HfRhNiCu (Pmmm), +1.6% biaxial strain in the (001) plane, other dimensions held
functional: PET-OMat-S (machine-learned potential)
energy relative to the unstrained cell: 8.927 meV/atom
mean in-plane stress, positive in tension: 6.122 GPa

TlSbF4 (C2), (001) in-plane biaxial strain of +2%, no out-of-plane cell relaxation
functional: r²SCAN
energy relative to the unstrained cell: 1.678 meV/atom
mean in-plane stress, positive in tension: 0.646 GPa

Sc2InAlN4 (R-3m), +0.75% biaxial strain in the (0001) plane
functional: rMS-RPBEl
energy relative to the unstrained cell: 1.576 meV/atom
mean in-plane stress, positive in tension: 3.465 GPa

Be4Se3O (P-43m), +2% uniaxial deformation along [110], cell otherwise fixed
functional: N12
energy relative to the unstrained cell: 3.220 meV/atom
uniaxial stress, positive in tension: 3.976 GPa

CdSnGeZnO4 (Pm), applied [010]–[001] shear of +4.5%
functional: r2SCAN+D3(BJ)
energy relative to the unstrained cell: 2.180 meV/atom
shear stress: 1.099 GPa

tetragonal BaO2 (I4/mmm), +1.5% uniaxial strain along [001]
functional: LDA
energy relative to the unstrained cell: 1.601 meV/atom
uniaxial stress, positive in tension: 2.323 GPa

GeSi7 (Cm), -1.6% biaxial strain in the (001) plane
functional: GGA-PBEsol
energy relative to the unstrained cell: 6.168 meV/atom
mean in-plane stress, positive in tension: -3.058 GPa

φ-AgIn2, ε_biax = -4.5% in the (110) plane
functional: GGA-PBEsol
remark: doubtful
energy relative to the unstrained cell: 20.73 meV/atom

SiO2 (C2221), +4.5% uniaxial strain along [001], other dimensions held
functional: GGA-PBEsol
energy relative to the unstrained cell: 4.609 meV/atom
uniaxial stress, positive in tension: 2.836 GPa

MgCd3S3Se (P3m1), +1.2% biaxial strain in the (0001) plane
functional: r²SCAN
energy relative to the unstrained cell: 2.068 meV/atom
mean in-plane stress, positive in tension: 1.067 GPa

VCoGe (P63/mmc), ε_biax = -1.6% in the (0001) plane
functional: r²SCAN
energy relative to the unstrained cell: 8.738 meV/atom
mean in-plane stress, positive in tension: -7.060 GPa

zincblende aluminum arsenide (F-43m), ε_biax = -0.75% in the (001) plane
functional: GGA-PBEsol
energy relative to the unstrained cell: 0.908 meV/atom
mean in-plane stress, positive in tension: -0.824 GPa

YScIn2N4 (R3m), -3% strain applied along the [0001] axis
functional: r²SCAN
energy relative to the unstrained cell: 11.89 meV/atom
uniaxial stress, positive in tension: -9.490 GPa

GaAl2BN4 (I-4), -3% biaxial strain in the (001) plane, other dimensions held
functional: GGA-PBEsol
energy relative to the unstrained cell: 30.07 meV/atom
mean in-plane stress, positive in tension: -17.68 GPa

strontium metavanadate (C2/m), ε_biax = +1.6% in the (010) plane
functional: GGA-PBEsol
energy relative to the unstrained cell: 2.060 meV/atom
mean in-plane stress, positive in tension: 1.435 GPa

orthorhombic cesium lead bromide (Pnma), +0.8% strain applied along the [001] axis
functional: GGA-PBEsol
energy relative to the unstrained cell: 0.125 meV/atom
uniaxial stress, positive in tension: 0.135 GPa